First-principles data

Ag2CuTaTe4 (P-42m) / r2SCAN / bulk modulus: 24 GPa
In2Se5 (C2, #5) / r2SCAN+rVV10 / density: 5.24 g/cm³ / energy above competing phases: 38 meV/atom / cohesive energy: 3.12 eV/atom
Ge31Si (R-3m) / r2SCAN / volume: 22.7 Å³ per atom
YCu2Ge2 (I4/mmm, #139) / r2SCAN / formation energy: -0.55 eV per atom